Simulation summary

| compound | case | theory | remark | energy relative to 0.25 perovskite CaTiO3 + 0.75 perovskite PbTiO3 [meV per formula unit] |
|---|---|---|---|---|
| perovskite CaTiO3 with 6 Pb for Ca in 8 formula units | one quasi-random cell, stress-free | HSE06 on r2SCAN+rVV10 geometries | not checked against measurements; functionals give different forms of the perovskite cell | 31.1 |